First-principles data

Formula	Space group	Theory	Enthalpy of mixing ΔH_mix from the Cmcm end members Mg₂BiPO₆ and Mg₂SbPO₆ [meV per atom]
Mg4BiSbP2O12	Amm2	PBEsol	-1.774